First-principles data

When Ta at the Σ9 (114)[1-10] symmetric tilt grain boundary in bcc W (substituting for W, 4.69 solute atoms per nm²) is calculated with DFT-r2SCAN, the min. Ta-W interatomic distance, d_min is 2.70 angstrom, the Ta solute Bader net charge is 1.05 e and the expansion normal to the boundary relative to the clean boundary is 0.03 angstrom.